Computed values

According to rev-vdW-DF2, the Mo_Ru defect 4.6 Å below the Ru(10-10) surface (remark: this method missed its lab check on pure metals) has a substitutional formation energy E_form (Mo supplied by solid molybdenum, Ru removed to solid ruthenium) of -0.27 eV. At the r2SCAN+rVV10 on rescaled rev-vdW-DF2 geometries level, O in place of one Mo atom 1.7 Å below the Si-terminated hexagonal MoSi2(10-11) surface (O relaxes off the site) (remark: the same calculation in rev-vdW-DF2 missed its lab check on pure metals; metastable, as the impurity lies lower away from the site) shows an incorporation energy of O in place of Mo (vs. gaseous H2O less H2 for O, crystalline Mo for the removed atom) of 1.88 eV and a segregation energy relative to the equivalent site 4.6 Å below the surface (negative if this site is favored) of -1.47 eV. According to rev-vdW-DF2, Sn_Mo in the outermost atomic layer of Mo(111) (remark: this method missed its lab check on pure metals) has a substitutional energy of Sn at the Mo site (reference states: crystalline α-Sn and Mo) of -1.88 eV and a segregation energy relative to the equivalent site 5.2 Å below the surface (negative if this site is favored) of -2.97 eV. At the BEEF-vdW on rescaled rev-vdW-DF2 geometries level, Hf in place of one Ti atom 1.8 Å below the Si-terminated C54-TiSi2(111) surface (axes a < b < c) (remark: the same calculation in rev-vdW-DF2 missed its lab check on pure metals; the clean surface is partly reconstructed) shows a substitutional formation energy E_form (Hf supplied by solid hafnium, Ti removed to solid titanium) of -0.03 eV and a segregation energy relative to the equivalent site 4.7 Å below the surface (negative if this site is favored) of -0.42 eV. At the BEEF-vdW on rescaled rev-vdW-DF2 geometries level, As_Al in Al3Sc(111) (Al/Sc-terminated, site depth 4.9 Å) (remark: the same calculation in rev-vdW-DF2 missed its lab check on pure metals) shows a substitutional impurity formation energy (μ_As set by gaseous AsH3 minus 3/2 H2, μ_Al by bulk solid Al) of -0.62 eV. According to BEEF-vdW on rescaled rev-vdW-DF2 geometries, Cl_W in the outermost atomic layer of W(110) (Cl relaxes off the site) (remark: the same calculation in rev-vdW-DF2 missed its lab check on pure metals) has a substitution energy ΔE_sub (Cl source: HCl gas minus 0.5 H2, W sink: solid W) of -0.42 eV and a segregation energy relative to the equivalent site 4.4 Å below the surface (negative if this site is favored) of -5.68 eV. At the rev-vdW-DF2 level, one C-for-Si substitution 4.1 Å deep in NbSi2(10-12) with Si termination (remark: this method missed its lab check on pure metals) shows a substitution energy of C for Si (C referenced to gas-phase CH4 minus 2 H2, Si to solid Si) of 4.17 eV. At the RPBE on rescaled rev-vdW-DF2 geometries level, the Mo_Rh defect 2.2 Å below the Rh(111) surface (remark: the same calculation in rev-vdW-DF2 missed its lab check on pure metals) shows a substitutional formation energy E_form (Mo supplied by solid molybdenum, Rh removed to solid rhodium) of -1.42 eV and a segregation energy relative to the equivalent site 4.3 Å below the surface (negative if this site is favored) of -0.44 eV. At the RPBE on rescaled rev-vdW-DF2 geometries level, P in place of one Ni atom 0.1 Å below the Ni/Si-terminated NiSi(010) surface (axes b < a < c, P relaxes off the site) (remark: the same calculation in rev-vdW-DF2 missed its lab check on pure metals; metastable, as a structure with a displaced host atom lies lower) shows a reaction energy for substituting P for Ni, consuming PH3(g) and releasing 3/2 H2(g) and ferromagnetic Ni(s) of 0.39 eV and a segregation energy relative to the equivalent site 5.0 Å below the surface (negative if this site is favored) of -2.60 eV. At the rev-vdW-DF2 level, one N atom filling a single W vacancy 5.1 Å beneath the Si-terminated (112) facet of tetragonal-phase WSi2 (N relaxes off the site) (remark: this method missed its lab check on pure metals) shows a substitutional impurity formation energy (μ_N set by gaseous NH3 minus 3/2 H2, μ_W by bulk solid W) of 4.31 eV. According to PBEsol on r2SCAN geometries, substitutional gold on an tantalum site in a-Ta75Si25 (mean over sites) (remark: not checked against measurements; a learned potential made the glass) has a formation energy of the substitutional atom, bulk Au and Ta references of 0.26 eV. According to RPBE on rescaled rev-vdW-DF2 geometries, Hf_Co in CoSi2(111) (Si-terminated, site depth 0.7 Å) (remark: the same calculation in rev-vdW-DF2 missed its lab check on pure metals; the thin clean slab is slightly more stable with its upper planes slid) has a substitution energy ΔE_sub (Hf source: solid Hf, Co sink: bulk ferromagnetic Co) of 0.98 eV. At the RPBE on rescaled rev-vdW-DF2 geometries level, one aluminum atom incorporated in MnP-type RhSi at the silicon lattice site 1.4 Å below the (011) surface terminated by silicon (axes b < a < c) (remark: the same calculation in rev-vdW-DF2 missed its lab check on pure metals) shows a substitutional formation energy E_form (Al supplied by solid aluminum, Si removed to solid silicon) of 0.37 eV and a segregation energy relative to the equivalent site 4.2 Å below the surface (negative if this site is favored) of 0.13 eV. According to RPBE on rescaled rev-vdW-DF2 geometries, the Hf_Ni defect 0.2 Å beneath the Al/Ni-terminated (110) surface of NiAl (remark: the same calculation in rev-vdW-DF2 missed its lab check on pure metals; run without spin, though it may be magnetic) has a substitution energy ΔE_sub (Hf source: solid Hf, Ni sink: bulk ferromagnetic Ni) of 1.26 eV and a segregation energy relative to the equivalent site 4.2 Å below the surface (negative if this site is favored) of -1.08 eV. According to RPBE on rescaled rev-vdW-DF2 geometries, the Ta_Pd defect 1.9 Å below the Pd(100) surface (remark: the same calculation in rev-vdW-DF2 missed its lab check on pure metals) has a substitutional formation energy E_form (Ta supplied by solid tantalum, Pd removed to solid palladium) of -3.23 eV and a segregation energy relative to the equivalent site 3.9 Å below the surface (negative if this site is favored) of -0.22 eV. According to BEEF-vdW on rescaled rev-vdW-DF2 geometries, Ga incorporated at one Ru lattice site in the surface plane of RuAl(110) with mixed Al–Ru termination (remark: the same calculation in rev-vdW-DF2 missed its lab check on pure metals) has a substitutional impurity formation energy (μ_Ga set by gaseous GaH3 minus 3/2 H2, μ_Ru by bulk solid Ru) of -2.16 eV and a segregation energy relative to the equivalent site 4.2 Å below the surface (negative if this site is favored) of -1.44 eV.